First-principles data

1. In2Si2O7 [Fd-3m]: DD-RSH-CAM calculated band gap 5.0 eV
2. Ni4Rh5 [I4/mmm], (101) facet, 13.2 Å film: r²SCAN+rVV10 density of states within about 0.2 eV of the Fermi level 1.186 states/eV per atom, spin polarisation near the Fermi level -29.70 %, largest spin moment on one atom 1.064 μB
3. kesterite-type CZTSe: HSE12 calculated widest gap near the Fermi level 1.261 eV, calculated gap between filled and empty levels 1.261 eV [expt.: band gap = 1.0 eV (tetragonal)]
4. sodium hexachloromolybdate(III) [P-31c], Nb_Mo, 1 in 4: r2SCAN (remark: doubtful: the run may have ended in a false, metastable or unconverged electronic or spin state) substitution energy -0.8 eV